Calculated properties

crystal & system & theory & remark & elastic constant C44 [GPa] & elastic constant C55 [GPa] & elastic constant C66 [GPa] \\
\hline
polar orthorhombic (space group No. 29) HfO2 co-substituted with Gd (3.12% of cation sites) and Sc (3.12% of cation sites) plus compensating O-site vacancies (1.56% of O sites) & stress-free, one quasi-random Hf30GdScO63 cell, single domain, axis 1 the long one and 3 along the polarization as counted from fluorite & GGA-PBEsol & not checked against measurements & 84 & 83 & 120 \\